DFT results

## CdTl2As2Te5 (R3m)
r2SCANh results
calculated band gap: 0.65 eV

## GeBrCl (Pnma)
HSE06 hybrid DFT results
calculated band gap: 3.48 eV

## KAsF6 (R-3)
HSE06 hybrid DFT results
calculated band gap: 8.24 eV

## Ba2TmTaO6 (I4/m)
r2SCAN meta-GGA results
remark: 4f levels left out
calculated band gap: 4.03 eV